With r2SCAN meta-GGA, we obtain for CuInSiSe$_4$ in #82 a mean electron effective mass of 0.19 m_e. Calculations on Ba2GaSi3 in Pmm2 with mBEEF yield a formation energy of -0.40 eV/atom.